compound & case & method & remark & result \\
\hline
a single W adatom on Ru(0001) with Mo in a quarter of its top layer & - & r2SCAN+rVV10 & the added element's arrangement is assumed & nearest-neighbour distance to Ru at the preferred adsorption site 2.33 Å; vertical adatom height in the most favourable adsorption site, referenced to the clean surface's outermost atom 1.73 Å; Bader charge in the ground-state adsorption site 0.47 e; size of the adatom's Hirshfeld spin moment at its lowest-energy binding site 0.00 Bohr magnetons \\
amorphous In-Ga-Zn-O (In:Ga:Zn = 3:2:1) & In atom (bonded to 5 O at 2.12 to 2.37 Å), quenched, defect-free, sample ID 6 & HSE06 on r2SCAN geometries & such values missed their lab check, which had only other elements; a learned potential made the glass; the sign means little, as η is near 1 & ¹¹⁵In C_Q -178 MHz \\